Calculated properties

clean MgO(100) slab, C atom (in C2H6Al; bonded to 3 H and Al; one of 2 alike) of the adsorbed product of the step AlMe3 → AlMe2* + Me*, surface concentration Γ = 0.71 nm⁻² | r2SCAN on r2SCAN+rVV10 geometries (remark: the product may have lower forms) | ground-state partial charge on C from Bader analysis: -0.80 e | atoms-in-molecules (AIM) charge on C with the core vacancy present and its charge counted: -1.40 e | adsorbate's uptake of Bader electrons in response to core ionisation (overstates the charge transfer): 0.13 | spread of the C 1s initial-state shifts across like atoms (highest minus lowest): 0.20 eV
amorphous HfO₂ with 6.7 OH groups/nm², C atom (in a molecule with no bond to the surface; bonded to H and 2 C; one of 2 alike) of intact adsorbed thiophene, surface concentration Γ = 0.84 nm⁻² | r2SCAN on r2SCAN+rVV10 geometries (remark: one small patch, and a learned potential made the glass) | ground-state partial charge on C from Bader analysis: 0.03 e | atoms-in-molecules (AIM) charge on C with the core vacancy present and its charge counted: -1.23 e | adsorbate's uptake of Bader electrons in response to core ionisation (overstates the charge transfer): 0.11 | spread of the C 1s initial-state shifts across like atoms (highest minus lowest): 0.06 eV
bare Co(0001) slab, C atom (bonded to 2 H and 2 C; one of 2 alike) of intact adsorbed BuNH2, surface concentration Γ = 1.19 nm⁻² | r2SCAN on r2SCAN+rVV10 geometries | ground-state partial charge on C from Bader analysis: 0.07 e | spread of the C 1s initial-state shifts across like atoms (highest minus lowest): 0.09 eV
(0001) face of beta-Si₃N₄ bearing 6.0 NH₂ and 6.0 NH species per square nanometre, C atom (in a molecule with no bond to the surface; bonded to H and 2 C; one of 5 alike) of intact adsorbed SiPh(OMe)3, surface concentration Γ = 0.67 nm⁻² | r2SCAN on r2SCAN+rVV10 geometries (remark: less sure, as electrons probably drifted into a level that the hole pulls down) | atoms-in-molecules (AIM) charge on C with the core vacancy present and its charge counted: -1.25 e | adsorbate's uptake of Bader electrons in response to core ionisation (overstates the charge transfer): 0.09
amorphous InGaZnO4 with 6.9 OH per nm², C atom (in a molecule with no bond to the surface; bonded to H, 2 C and Co; one of 5 alike) of intact adsorbed CoCp(CO)2, coverage 0.86 per nm² | r2SCAN on r2SCAN+rVV10 geometries (remark: one small patch, and a learned potential made the glass; the surface is metastable, as it has a lower form) | ground-state partial charge on C from Bader analysis: -0.06 e | atoms-in-molecules (AIM) charge on C with the core vacancy present and its charge counted: -1.24 e | adsorbate's uptake of Bader electrons in response to core ionisation (overstates the charge transfer): 0.08 | spread of the C 1s initial-state shifts across like atoms (highest minus lowest): 0.34 eV
hydroxylated α-cristobalite SiO₂(101) (single silanols, 4.9 OH/nm²), C atom (in CHNiO2; bonded to H, 2 O and Ni) of the adsorbed product of the step O-Ni(C5H5)* + HCOOH → O-Ni(O2CH)* + CpH (earlier: NiCp2 binds at O-H and loses Cp as CpH), surface concentration Γ = 0.61 nm⁻² | r2SCAN on r2SCAN+rVV10 geometries (remark: the product may have lower forms; less sure, as electrons probably drifted into a level that the hole pulls down) | atoms-in-molecules (AIM) charge on C with the core vacancy present and its charge counted: 0.47 e | adsorbate's uptake of Bader electrons in response to core ionisation (overstates the charge transfer): 0.26
4H-SiC (11-20), clean, surface C atom (bonded to 3 Si, and to C of the adsorbate; 0.1 Å above the adsorbate-free surface's top heavy atom) beside intact adsorbed pyridine, surface concentration Γ = 0.93 nm⁻² | r2SCAN on r2SCAN+rVV10 geometries | ground-state partial charge on C from Bader analysis: -2.06 e | atoms-in-molecules (AIM) charge on C with the core vacancy present and its charge counted: -1.99 e
0.5 ML O(3-fold hollow)/Mo(110)-(2×1), C atom (in C11H19O2; bonded to 3 H and C; one of 6 alike) of reacted 2,2,6,6-tetramethyl-3,5-heptanedione (enol) (split into C11H19O2 (on Mo) and H (on O)), surface concentration Γ = 0.55 nm⁻² | r2SCAN on r2SCAN+rVV10 geometries (remark: other products may be lower) | ground-state partial charge on C from Bader analysis: -0.05 e | atoms-in-molecules (AIM) charge on C with the core vacancy present and its charge counted: -1.09 e | adsorbate's uptake of Bader electrons in response to core ionisation (overstates the charge transfer): 0.49 | spread of the C 1s initial-state shifts across like atoms (highest minus lowest): 0.37 eV